Calculated properties

According to HSE06 with spin-orbit coupling where it matters, averaged at 300 K, over all directions, Cu2ZnSnSeS3 in P1 has a mean hole mass in HSE06 of 0.71 mₑ. According to DFT-r2SCAN, a B interstitial in Al2Zn3Ag4 in P-1, no. 2 has a binding energy of one added B atom of -2.28 eV, a volume that one added B atom takes up of 11.9 Å³ and a change of the cell's net moment with one B atom added of 0.00 μB. According to r2SCAN+rVV10, CuSnPSe in R3m has a bulk modulus of 72 GPa. At the r2SCAN+U with independent particles and HSE06's gap, at long wavelengths level, Cs2MnF4 in I4/mmm (gap: HSE06, wavelength: 589, thickness: 500) shows a long-wave refractive index by independent particles of 1.55 and a long-wave birefringence by independent particles of 0.000.